## LiLaOI$_2$ (P4/nmm), temperature: 300
Boltzmann equation in PET-MAD, on a structure that the potential relaxed and DFT didn't results
free path beyond which half of the heat is carried at 300 K by the Boltzmann equation in a learned potential: 10.3 nm

## LaOF (F-43m), temperature: 300
Boltzmann equation in PET-MAD (on a structure that the potential relaxed and DFT didn't) results
free path beyond which half of the heat is carried at 300 K by the Boltzmann equation in a learned potential: 27.1 nm

## InPS$_4$ (I$\bar{4}$), temperature: 300
Boltzmann equation in PET-MAD (on a structure that the potential relaxed and DFT didn't) results
free path beyond which half of the heat is carried at 300 K by the Boltzmann equation in a learned potential: 38.9 nm

## CaPtO2 (C2/m), temperature: 300, grain: 20
Boltzmann equation in PET-MAD (on a structure that the potential relaxed and DFT didn't) results
free path beyond which half of the heat is carried at 300 K by the Boltzmann equation in a learned potential: 47.4 nm
mean lattice thermal conductivity in grains of 20 nm at 300 K by the Boltzmann equation in a learned potential: 7.3 W/(m K)

## CaSnO3 (Cmcm), temperature: 300
Boltzmann equation in PET-MAD (on a structure that the potential relaxed and DFT didn't) results
free path beyond which half of the heat is carried at 300 K by the Boltzmann equation in a learned potential: 23.9 nm

## Na$_3$InO$_2$F$_2$ (R$\bar{3}$m), temperature: 300
Boltzmann equation in PET-MAD (on a structure that the potential relaxed and DFT didn't) results
free path beyond which half of the heat is carried at 300 K by the Boltzmann equation in a learned potential: 12.6 nm

## YbHfB$_2$O$_6$ (R$\bar{3}$), temperature: 300
Boltzmann equation in PET-OMat (on a structure that the potential relaxed and DFT didn't) results
free path beyond which half of the heat is carried at 300 K by the Boltzmann equation in a learned potential: 31.9 nm

## NaReN2 (P-6m2), temperature: 300
Boltzmann equation in PET-MAD (on a structure that the potential relaxed and DFT didn't) results
free path beyond which half of the heat is carried at 300 K by the Boltzmann equation in a learned potential: 101.4 nm

## HgZrTeO$_6$ (P312), temperature: 300
Boltzmann equation in PET-OMAD (on a structure that the potential relaxed and DFT didn't) results
free path beyond which half of the heat is carried at 300 K by the Boltzmann equation in a learned potential: 5.9 nm

## SrTe$_2$ (I4/mcm), temperature: 300
Boltzmann equation in PET-MAD (on a structure that the potential relaxed and DFT didn't) results
free path beyond which half of the heat is carried at 300 K by the Boltzmann equation in a learned potential: 18.1 nm

## Zr$_2$N$_2$Se (P$\bar{3}$m1), temperature: 300
Boltzmann equation in PET-MAD (on a structure that the potential relaxed and DFT didn't) results
free path beyond which half of the heat is carried at 300 K by the Boltzmann equation in a learned potential: 34.5 nm

## Na$_2$ReTcN$_4$ (P$\bar{6}$m2), temperature: 300
Boltzmann equation in PET-MAD (on a structure that the potential relaxed and DFT didn't) results
free path beyond which half of the heat is carried at 300 K by the Boltzmann equation in a learned potential: 77.2 nm

## LuNbN$_2$ (P6$_3$/mmc), temperature: 300
Boltzmann equation in PET-MAD (on a structure that the potential relaxed and DFT didn't) results
free path beyond which half of the heat is carried at 300 K by the Boltzmann equation in a learned potential: 125.9 nm